zinc tin oxide (ZnSn₂O₅) [Cmcm], (0 0 1) face, 15.6 Å thick film / HSE06@PBE / computed minimum direct band gap: 2.307 eV
magnesium cadmium zinc telluride (MgCd₃ZnTe₅) [R3m] / SevenNet-0 (machine-learned potential) / enthalpy of formation: -0.6 eV per atom
Pt₂SeTe₃ [Cm] / MACE-MPA-0 (machine-learned potential) / volume per atom: 25 Å³ per atom
Pt₃S₂Se₄ [C2/m], two-dimensional structure, N = 2 layers / r²SCAN+D3(BJ)-ATM / energy of cleavage: 0.3 J m⁻²
PbGeSi₆C₆Sn₂ [Pm] / DFT (LDA) (remark: doubtful: it includes the strain energy of another functional's geometry) / enthalpy of formation: 0.3 eV per atom
AuLi3 [Fm-3m] / DFT-PBE / near-Fermi-level density of states (DOS, window half-width ≈ 0.4 eV): 0.333 states/eV per atom
GaInSeTe [P3m1], two-dimensional structure, N = 3 layers / DFT (LDA) (remark: doubtful) / ionization energy: 5.4 eV
Hf₂ZrMoPb₂ intermetallic [Immm] / PET-MAD-S 1.6 (machine-learned potential) (remark: doubtful: it relaxed to a cell whose proportions differ from the given one's by over 8%; without LO-TO splitting) / maximum zone-center phonon frequency (no LO-TO splitting): 223 1/cm
indium gallium aluminum arsenide (InGa₂Al₂As₅) [Cm], neutral gallium monovacancy (V_Ga) (site 2 of 2), supercell of 30 atoms / DFT-PBEsol (remark: doubtful: the moment doesn't fit the electron count, so bands are partly filled on this k-mesh) / cell spin magnetic moment: 0.556 μ_B / maximum atom-resolved spin moment: 0.057 μ_B
InGa2Al3N6 [Cm], neutral Al vacancy (site 2 of 3), 24-atom cell, from the pure elements / PET-OMat-S (machine-learned potential) / formation enthalpy: 8.9 eV
Mo₂Re intermetallic [Fmmm], (0 0 1) face, 6.6 Å thick film / DFT-PBEsol / γ_surf: 3.3 J m⁻²
thorium rhodium silicide (ThRhSi₃) [I4mm], (1 0 0) face, 4.2 Å thick film / DFT-PBEsol / WF: 4.4 eV
GeSi4C4Sn [P3m1], P substituting for C (site 1 of 4), 1 in 12 / DFT-PBE / substitution energy E_sub: 0.7 eV
RhPt intermetallic [R-3m] / DFT-PBE / enthalpy of formation: 0.0 eV per atom
hafnium zirconium carbide (HfZrC) [Pmn2₁], (1 0 0) face, 5.0 Å thick film / PET-OMat-S (machine-learned potential) / γ_surf: 2.3 J m⁻²
AgO [P42/mmc] / DFT-PBEsol / near-Fermi-level density of states (DOS, window half-width ≈ 0.4 eV): 0.480 states/eV per atom
AgInS2 [Pna21], (010) surface, 12.3 Å film / HSE06@PBE / electron affinity (EA): 4.5 eV
(11-20)-oriented Si₂CGe surface [P3m1], 7.0 Å thick film / DFT-PBEsol / near-Fermi-level density of states (DOS, window half-width ≈ 0.2 eV): 0.259 states/eV per atom
Li₃Ag₅ intermetallic [P3m1], substitutional zinc impurity at the silver site (Zn_Ag) (site 4 of 5), with 20% zinc / DFT-PBEsol / near-Fermi-level density of states (DOS, window half-width ≈ 0.4 eV): 0.323 states/eV per atom
tin silicide (SnSi₂) [I4₁/amd], (1 0 1) face, H-terminated 12.0 Å slab / DFT-PBE / ionization energy: 4.4 eV
barium platinum antimonide (BaPtSb) [P-6m2] / WC (remark: doubtful) / near-Fermi-level density of states (DOS, window half-width ≈ 0.4 eV): 0.571 states/eV per atom
(11-20)-oriented Al₂Ga₃As₂Sb₃ surface [R3m], 8.5 Å thick film / DFT (LDA) (remark: doubtful: it includes the strain energy of another functional's geometry) / γ_surf: 0.7 J m⁻²
tantalum tungsten sulfide (TaWS₄) [P-3m1], neutral tungsten monovacancy (V_W), vs. pure elements, 36 atoms/cell / r²SCAN+rVV10 (remark: doubtful: it includes the strain energy of another functional's geometry) / formation enthalpy: 5.8 eV
w-BN [P63mc], (11-20) surface, 7.6 Å film / DFT-PBEsol / γ_surf: 2.6 J m⁻²